Simulation summary

[r2SCAN+rVV10] RbPHSe3 (C2/m): conduction-band effective mass = 0.41 m_e
[r2SCAN] Na₃AsO₃S (R3c): ab-plane hole mass = 18 m_e, m*h,∥c = 2.3 m_e
[r2SCAN] La₂ScTiS₆ (P2₁/c): distance between the nearest titanium and sulfur atoms = 2.45 Å, distance between the nearest scandium and sulfur atoms = 2.53 Å, distance between the nearest lanthanum and sulfur atoms = 2.89 Å
[r2SCAN+rVV10] K₂Ag₂BaCl₆ (C2/m): conduction-band effective mass = 0.52 m_e